C2Cl4N3P (No. 63), at 8 GPa
functional: rVV10
volume per atom: 15 A^3/atom

SNF3 (No. 62), at 4 GPa
functional: rev-vdW-DF2
remark: doubtful: two programs disagree under rev-vdW-DF2
volume per atom: 13 A^3/atom

C16H4F6P2Se2 (No. 2)
functional: rVV10
volume per atom: 13 A^3/atom

TlSnGaF6 (No. 143)
functional: rev-vdW-DF2
volume per atom: 16 A^3/atom

Co4Pd3Ni3 (No. 156), +1% uniaxial strain along [11-20]
functional: EAM (force field)
volume per atom: 12 A^3/atom

ZnGa2SnN4 (Pm)
functional: PET-OMAD-S (machine-learned potential)
volume per atom: 12 A^3/atom

HfBi2 (Pnma)
functional: PBEsol
volume per atom: 26 A^3/atom

SmMnGe (No. 129)
functional: PBEsol
volume per atom: 19 A^3/atom